Calculated properties

Task: estimate the DFT (r2SCAN) result for TiVRu in P3m1.
Answer: states at the Fermi level per eV per atom of its element (Ti 3d) 0.65, states at the Fermi level per eV per atom of its element (V 3d) 1.02 and states at the Fermi level per eV per atom of its element (Ru 4d) 0.28

Task: estimate the DFT (r2SCAN) result for Zr5Bi in P-62m.
Answer: states at the Fermi level per eV per atom of its element (Zr 4d) 1.15, states at the Fermi level per eV per atom of its element (Bi 6s) 0.033 and states at the Fermi level per eV per atom of its element (Bi 6p) 0.25

Q: What does DFT (r2SCAN) give for YFeRh4Ga2 in P4/mmm?
A: The states at the Fermi level per eV per atom of its element (Y 4d) is 0.19, the states at the Fermi level per eV per atom of its element (Fe 3d) is 0.58, the states at the Fermi level per eV per atom of its element (Rh 4d) is 0.41, the states at the Fermi level per eV per atom of its element (Ga 4s) is 0.010 and the states at the Fermi level per eV per atom of its element (Ga 4p) is 0.16.

Task: estimate the DFT (r2SCAN) result for HfNi2Zn in P63/mmc.
Answer: states at the Fermi level per eV per atom of its element (Hf 5d) 0.72, states at the Fermi level per eV per atom of its element (Ni 3d) 0.36 and states at the Fermi level per eV per atom of its element (Zn 3d) 0.015

Task: estimate the DFT (r2SCAN) result for Mo3FeB3 in Cmcm.
Answer: states at the Fermi level per eV per atom of its element (Mo 4d) 0.59, states at the Fermi level per eV per atom of its element (Fe 3d) 0.80 and states at the Fermi level per eV per atom of its element (B 2p) 0.077

Q: What does DFT (r2SCAN) give for Ba2PdPt4As3 in P-4m2?
A: The states at the Fermi level per eV per atom of its element (Ba 5d) is 0.30, the states at the Fermi level per eV per atom of its element (Pd 4d) is 0.59, the states at the Fermi level per eV per atom of its element (Pt 5d) is 0.45, the states at the Fermi level per eV per atom of its element (As 4s) is 0.045 and the states at the Fermi level per eV per atom of its element (As 4p) is 0.44.

Task: estimate the DFT (r2SCAN) result for Y2Au3Zn4Al in P-4m2.
Answer: states at the Fermi level per eV per atom of its element (Y 4d) 0.90, states at the Fermi level per eV per atom of its element (Au 5d) 0.083, states at the Fermi level per eV per atom of its element (Zn 3d) 0.010 and states at the Fermi level per eV per atom of its element (Al 3p) 0.54

Task: estimate the DFT (r2SCAN) result for Sr7La in Fm-3m.
Answer: states at the Fermi level per eV per atom of its element (Sr 4d) 0.63, states at the Fermi level per eV per atom of its element (La 5d) 0.71 and states at the Fermi level per eV per atom of its element (La 4f) 0.050